Simulation summary

We ran LAK on r2SCAN geometries on an H atom (neighbours In at 1.80 Å (which has 4 O), In at 2.30 Å (5 O); nearest O at 2.65 and 2.77 Å) at an O vacancy holding one H (charge 0; as H on metal; the missing O was bonded to 3 In; nearest metals In at 2.0 Å, In at 2.2 Å, In at 2.3 Å, Zn at 3.1 Å and In at 3.1 Å) in amorphous-phase InGaZnO4 (remark: not checked against measurements; a learned potential made the glass; the structure isn't a minimum in HSE06; it may ionize in a larger cell; this form is never the stable one in HSE06) and found that its A_iso(¹H) is 80.4 MHz, its ¹H hyperfine coupling tensor principal component (smallest in magnitude) is 77.6 MHz, its second-strongest principal hyperfine coupling to the hydrogen-1 nucleus is 77.9 MHz and its largest-magnitude principal value of the ¹H hyperfine tensor is 85.6 MHz.